We ran GGA-PBEsol on B8P5Sb3 (Pm) and found that its bulk modulus K is 140 GPa.